Calculated properties

crystal  symmetry  system  method  remark  mean electron mass [electron masses]  measured
beta-Si3N4  -  pressurized to 6 GPa  optB88-vdW  -  0.50  Si3N4 (amorphous): electron mass = 0.5 m_e (film, approximate value)
Sr2OCl2  Cmmm  -  LDA (VWN)  -  0.52  -
Zr3Se2S4  P-1  +1% (001) biaxial strain  PBE+D3(BJ)  doubtful  0.55  -
InAlP2  R3m  [11-20] axis strained uniaxially by -1.2%  r²SCAN+rVV10  -  0.36  -
geikielite (MgTiO3)  R-3  -  DFT-PBE  doubtful: the k-points may have missed a band edge, or a crossing of bands  3.55  -
Ga8PAs7  Cm  [001]–[010] shear strain: +1.8%  DFT-PBE  doubtful: the gap is so narrow that the bands may be inverted  0.02  -
GaAlN2  Pmn21  +2.4% uniaxial strain along [100]  GLLB-SC  -  0.26  -
CsAg2I3  Cmcm  -  DFT-PBEsol  -  0.26  -
HfSn3O8  I-42m  pressurized to 5 GPa  DFT-PBEsol  -  0.23  -
Mg2ZnO3  P-3m1  -1.2% (0001) biaxial strain  DFT-PBE  -  0.33  -
NaI  Fm-3m  -  DFT-r2SCAN  -  0.28  -
WMoO6  -  nanosheet, under an in-plane biaxial strain of +1%  DFT-PBEsol  -  0.55  -
MgPb2S2Se  Imm2  +1% (100) biaxial strain  DFT-PBE  -  0.24  -
Pb2ScVO6  Amm2  at the lattice parameters of Pb2ScNbO6  RPBE  -  1.77  -
Ca3In2As4  Pnnm  -3% (010) biaxial strain  DFT-PBEsol  doubtful: the gap is so narrow that the bands may be inverted  0.05  -
ZrI4  P-43m  +1% (001) biaxial strain  DFT (LDA)  doubtful  1.69  -